When gaseous MoCp(allyl)(CO)2 (name: (allyl)dicarbonyl(cyclopentadienyl)molybdenum) is calculated with binary-encounter-Bethe (BEB) theory on Hartree-Fock orbitals with an ωB97M-V threshold (remark: not checked against measurements; Hartree-Fock's electronic state may differ from DFT's), the k_iz (Maxwellian, T_e = 2 eV) is 1.4e-15 m³/s, the k_iz (Maxwellian, T_e = 3 eV) is 8.1e-15 m³/s, the k_iz (Maxwellian, T_e = 5 eV) is 4.2e-14 m³/s and the k_iz (Maxwellian, T_e = 10 eV) is 2e-13 m³/s. We ran LC-ωPBE-D3(BJ)/SMD//B3LYP-D4 with no outer waters on the aqueous conversion of [Zr(C2O4)(OH)3(H2O)]⁻ (distorted octahedral, singlet, ligand bound by 2 carboxyl O) to [Zr(C2O4)(OH)3(H2O)2]⁻ (pentagonal bipyramidal, singlet, ligand bound by 2 carboxyl O) (balanced by liquid water; ligand, in any protonation state: oxalate) (remark: not checked against measurements) and found that its standard Gibbs energy difference (products − reactants) at 25 °C is 30.4 kJ/mol. We ran r2SCAN+rVV10 on the etch step (*O)3SiBr + HF(g) → (*O)3SiF + HBr(g) (HF replacing Br) on (101)-oriented α-cristobalite SiO₂ with 4.9 single surface silanol groups per square nanometer (simulation box with 1.63 nm² in-plane area) and found that its ZPE correction to the activation energy from the adsorbed state is -0.06 eV, its ΔE_ZPE of the transition state vs. separated reactants is 0.02 eV, its ΔE_ZPE of adsorption into the pre-reaction state is 0.09 eV and its ZPE correction to the reaction energy (separated reactants → separated products) is -0.03 eV. When the gas-phase dissociative electron attachment e⁻ + EtOH → CH3CHOH⁻ + H (parent molecule: ethanol) is calculated with r2SCAN-D4//ωB97X-D3(BJ) (remark: not checked against measurements), the thermochemical onset at 0 K is 4.24 eV. We ran LAK on r2SCAN geometries on an O atom (bonded to 2 In and 1 Zn at 1.94 to 2.07 Å) in amorphous InGaZnO₄ quenched at 270 K/ps (defect-free, melt-quenched sample 5) (remark: such values missed their lab check; a learned potential made the glass) and found that its ¹⁷O quadrupolar coupling constant C_Q is 3.39 MHz. When the reaction N-Ta(NMe2)4* + NH3 → N-Ta(NH2)(NMe2)3* + HNMe2 (co-reactant's ligand exchange; following N-H* + Ta(NMe2)5 → N-Ta(NMe2)4* + HNMe2; the grafted Ta is bonded to one NH of the surface) on β-Si3N4(0001) with 6.0 NH2 and 6.0 NH per nm² (1.50 nm² cell) is calculated with RPBE//r2SCAN+rVV10 (remark: r2SCAN+rVV10 missed its lab check on barriers), the activation energy from the adsorbed state is 1.28 eV, the TS energy vs. separated reactants is 1.36 eV, the reverse activation energy from the adsorbed products is 0.97 eV and the overall kinetic barrier for reaction and desorption (largest cumulative climb between any state and a later one) is 1.36 eV. When the gas-phase reaction Si(iBu)Cl3 → SiHCl3 + Me2C=CH2 is calculated with CCSD(T)//PBE0-D3(BJ) (remark: not checked against measurements), the enthalpy of activation, ΔH‡, at T = 298 K for one step is 296.3 kJ/mol. We ran B2GP-PLYP-D3(BJ)//ωB97X-D3(BJ) on the gas-phase dissociative ionization e⁻ + In(EtCp)Me2 → In(EtCp)Me + CH3⁺ + 2 e⁻ (remark: not checked against measurements) and found that its thermochemical onset at 0 K is 12.22 eV. We ran r2SCAN-D4//ωB97X-D3(BJ) on the gas-phase reaction between Ta(CH₃)₃Cl₂ and SiH₂ yielding the insertion product Ta(SiH₂CH₃)(CH₃)₂Cl₂ (remark: the same calculation in ωB97M-V missed its lab check on transition metals' reaction enthalpies) and found that its heat of reaction ΔH at 298 K is -249.3 kJ/mol. When the reaction Si-N + H2O → Si-OH + H-N of one molecule with one Si-N bond in hydrogenated a-SiCN containing 39 atom % H (Si₃₆N₂₂C₂₈H₅₄ supercell) (lowest value found among bonds of this type) is calculated with rev-vdW-DF2 on r2SCAN+rVV10 geometries (remark: the same calculation in r2SCAN+rVV10 missed its lab check on reaction energies; the glass is a bond-switching model), the E(product) − E(empty glass) − E(free molecule) is -1.43 eV. We ran ωB97M-V/C-PCM//B3LYP-D4 on the aqueous reaction H2SO4 + Si(OH)4 → H2O + Si(OH)3(OS(O)2(OH)) (undissociated molecules at 1 mol/L in pure water, no explicit solvent) (remark: checked against only a few measurements) and found that its G(products) − G(reactants) at 25 °C is 14.3 kJ/mol. We ran r2SCAN ΔSCF on r2SCAN+rVV10 geometries on an O atom (bonded to C) of gaseous carbonyl fluoride (COF2) (single molecule in vacuum) and found that its O 1s BE (vs. E_vac, one-point calibration to experiment) is 540.60 eV, its O 1s core-level shift with respect to O bound to 2 H atoms in gaseous H₂O is 0.70 eV, its initial-state contribution to the O 1s core-level shift relative to O bonded to 2 H in gas-phase H₂O is 1.36 eV and its final-state effect on the O 1s core-electron binding energy shift from O bonded to 2 H in gaseous H₂O is -0.66 eV. We ran r2SCAN+rVV10 on HfO₂:Y (6.25 cat%) in the monoclinic P21/c phase with compensating V_O on 1.56% of sites (polar-phase (001) in-plane lattice, ε_∥ = -2%, this phase in its lowest-energy epitaxial orientation, single quasirandom Hf₃₀Y₂O₆₃ supercell) (remark: not checked against measurements) and found that its average low-frequency dielectric constant at constant strain is 16.4, its out-of-plane static permittivity at fixed strain, long axis along the film normal and twofold axis in plane is 14.4, its average ion-clamped dielectric constant ε_∞ is 4.56, its smallest principal component of the clamped static dielectric tensor is 14.0, its ε_2^S (static, ε_1^S ≤ ε_2^S ≤ ε_3^S, principal values) is 17.2 and its highest principal static k value at fixed strain is 18.0. We ran RPBE//rev-vdW-DF2 on CCN* dissociation into CN* and C* on the Al/Ni-terminated NiAl(110) surface (remark: not checked against measurements) and found that its reaction energy with each species adsorbed separately is 0.35 eV. We ran LAK on r2SCAN geometries on an In atom (neighbours O at 2.08, 2.09, 2.14, 2.22 and 2.23 Å; nearest metal Zn at 3.04 Å; 4.62 Å from the defect) at an O vacancy holding two H (charge +1; as H2; the missing O was bonded to 2 In and 2 Zn; nearest metals In at 2.1 Å, Zn at 2.3 Å, In at 2.6 Å, Zn at 3.0 Å and Ga at 3.4 Å) in a-InGaZnO (In:Ga:Zn = 1:1:2) (remark: a learned potential made the glass; it may ionize in a larger cell; this form is never the stable one in HSE06) and found that its atomic s spin population ρ_s in the PAW sphere is 0.003 electrons, its atomic p spin population (PAW sphere) is 0.000 electrons and its atomic d spin population ρ_d within the PAW radius is 0.000 electrons. We ran DD-r2SCAN on a defect pair of a N atom occupying an O lattice site and interstitial H in baddeleyite-type hafnium dioxide (O sublattice position coordinated by 3 Hf atoms, mean separation 2.08 Å, total spin magnetization 1 μB (charge state +1), 0 μB (charge state 0)) (remark: one charge is never the lowest (negative U); such values missed their lab check) and found that its photon energy of vertical emission on electron capture at charge +1, if radiative is 3.48 eV and its vertical excitation energy from the defect level to the CBM, initial charge state 0 is 6.15 eV. When the gas-phase reaction GeMe3(NHEt) → GeMe3(NH2) + C2H4 is calculated with CCSD(T)//PBE0-D3(BJ) (remark: not checked against measurements), the enthalpy of activation, ΔH‡, at T = 298 K for one step is 268.8 kJ/mol. We ran r2SCAN+rVV10 on a C atom (bonded to 3 H and C, and to Ti of the surface) of intact adsorbed AlEt3 on bare, unpassivated (001) surface of the C54 polymorph of TiSi₂ (coverage 0.64 × 10¹⁴ cm⁻²) (remark: the thin slab distorts; the surface is metastable, as it has a lower form) and found that its smallest bond length d(C–H) is 1.09 Å, its longest C-H bond distance is 1.11 Å, its d_C-C is 1.53 Å, its length of the C-Ti bond to the substrate is 2.64 Å and its z − z(top heavy atom of the adsorbate-free surface) is 2.6 Å. When an N atom (in C4H12NSi; bonded to 2 C and Si, and to Ir of the surface) of reacted SiMe3(NMe2) (split into C4H12NSi (on Ir and O) and CH3 (on O)) on Ir(111), with a quarter layer of O in fcc hollows (2×2) (coverage 0.98 per nm²) is calculated with r2SCAN+rVV10 (remark: other products may be lower), the interatomic distance between bonded N and C atoms is 1.49 Å, the interatomic distance between bonded N and Si atoms is 1.81 Å, the length of the N-Ir bond to the substrate is 2.34 Å and the z − z(top heavy atom of the adsorbate-free surface) is 1.2 Å. We ran optB88-vdW//rev-vdW-DF2 on the reaction hfac* + O* → CF3C(O)CC(CF3)O* + OH* on Ru(0001) (hfac: hexafluoroacetylacetonate) (remark: the same calculation in rev-vdW-DF2 missed its lab check; a much lower path may exist) and found that its reaction barrier referenced to the separately adsorbed reactants is 1.90 eV. When Al(Me-amd)(CH3) adsorbed on Ni(111) (Me-amd: N,N'-dimethylacetamidinate) is calculated with rev-vdW-DF2, the net Bader charge of the adsorbate is 0.40 e, the work function change upon adsorption at one adsorbate per 0.85 nm² is -1.32 eV and the maximum harmonic vibrational wavenumber of the adsorbate is 3039 cm⁻¹. We ran ωB97M-V//ωB97X-D3(BJ) on the gas-phase electron-impact dissociative ionization e + SiH₃(NH₂) → SiH₂(NH₂)⁺ + H + 2e (remark: not checked against measurements) and found that its thermochemical onset at 0 K is 10.44 eV. When oxygen vacancy in amorphous indium–gallium–zinc oxide (In:Ga:Zn atomic ratio 2:3:1) is calculated with r2SCAN (remark: a learned potential made the glass; not checked against measurements; the RPA puts such levels lower in energy), the σ over samples of E(+2/0), each charge state at its most stable site is 0.09 eV. When an In atom (bonded to 5 O; 2.64 Å from the defect) at interstitial H (charge +1; as a hydroxyl; nearest metals In at 2.6 Å, In at 2.7 Å, In at 2.8 Å, Ga at 3.0 Å and In at 3.2 Å) in a-InGaZnO (In:Ga:Zn = 10:1:1) is calculated with r2SCAN (remark: not checked against measurements; a learned potential made the glass; without the cell's charged background, about 0.2 eV higher per unit of positive charge; with the core hole its sign may differ), the initial-state ΔBE(In 1s) vs. the In mean in the defect-free film is 0.57 eV and the initial-state In 1s core-level binding energy shift relative to the same atom in the defect-free structure is 0.35 eV. When vacancy-assisted Co migration in hexagonal tantalum disilicide (P6₂22) (occupying the Ta lattice site, associated with a missing Ta atom) is calculated with r2SCAN, the net atomic charge of Co from Bader analysis, lowest-energy state is -0.10 e, the magnetic moment of Co in the lowest-energy state is 0.72 μB, the relaxation volume in the lowest-energy state is -11.5 Å^3, the minimum Co-Si distance in the ground state is 2.46 Å and the minimum Co-Ta distance in the ground state is 3.17 Å. When CH₃ on TiN(111) with surface NH groups at full coverage in the next nitrogen lattice positions (associative (non-dissociative) adsorption at 1.08 nm⁻²) is calculated with r2SCAN+rVV10 (remark: an idealized termination; at best metastable, as a reacted form is lower in r2SCAN+rVV10; a bond of the surface opens), the net Bader charge of the adsorbate is 0.33 e, the Δφ upon adsorption is 0.02 eV and the absolute Hirshfeld spin moment of the adsorbate is 0.00 μB. When the band of the bend of GeH bonded to three Ge (4 modes per cell) at the reacting site before the step Si2H6(g) → Si2H5* + H* (at two bonded surface atoms (bare Ge and bare Ge)) on otherwise hydrogen-terminated Ge(110) surface (computational cell 1.4 nm² in area) is calculated with r2SCAN+rVV10, the intensity-weighted harmonic frequency ΣI_iω_i/ΣI_i is 574 cm⁻¹ and the harmonic vibrational frequency upon H-to-D isotopic substitution is 410 cm⁻¹. We ran B2GP-PLYP-D3(BJ)//ωB97X-D3(BJ) on F⁻ formation from gas-phase NbF by electron attachment with loss of atomic Nb (remark: not checked against measurements) and found that its thermochemical onset at 0 K is 2.54 eV. When gaseous NBr3⁺ (doublet, cation of: nitrogen tribromide) is calculated with ωB97X-D3(BJ), the zero-point energy is 0.152 eV. When a defect pair of a Si atom occupying an Al lattice site and a vacancy on the Al sublattice in alpha-aluminium oxide (charge 0, spin 1, about C1 symmetry, nucleus: Si with 6 O at 1.75 to 1.88 Å, part of the defect, 3.8 Å from the atom with the most spin) is calculated with HSE06 (remark: the isotropic part lacks core polarization), the Si-29 contact hyperfine constant is 0.37 MHz and the anisotropic ²⁹Si hyperfine constant b (A∥ = a + 2b) is -0.18 MHz. We ran HSE06 on N on O's site in amorphous In-Ga-Zn oxide (In:Ga:Zn = 1:1:4) (at an O site originally bonded to Zn at 1.90 Å, Zn at 1.91 Å, In at 2.07 Å) (remark: a learned potential made the glass; not checked against measurements, and a related check on crystals missed; a single hole may be bound too weakly; one site in one model; may include the glass's own relaxation; includes a lasting rearrangement of the glass) and found that its effective electron–electron correlation energy U is 0.50 eV. We ran HSE06 on r2SCAN geometries on an O atom (bonded to 1 In and 2 Ga; 2.74 Å from the defect) at an O vacancy (charge +2; the missing O was bonded to 2 In and 1 Ga; nearest metals In at 2.4 Å, In at 2.5 Å, Ga at 3.0 Å, In at 3.2 Å and Ga at 3.4 Å) in amorphous In-Ga oxide (In:Ga = 3:1) (remark: such values missed their lab check; a learned potential made the glass) and found that its ¹⁷O quadrupolar coupling constant C_Q is 5.23 MHz.